DFT results

PdGa2Se4 (Pnnm, orthorhombic) was studied in r2SCAN+rVV10, where its volume equals 23.7 Å³/atom.